First-principles data

- layered hexagonal (held flat) AlN with Be on 25% of the cation sites and Si on 25% of the cation sites, stress-free, one quasi-random Al24Be12Si12N48 cell: r2SCAN+rVV10 Al effective coordination number 4.3, mean bond length around Al 1.907 angstrom, Be effective coordination number 3.2, mean bond length around Be 1.766 angstrom, Si effective coordination number 4.0, mean bond length around Si 1.783 angstrom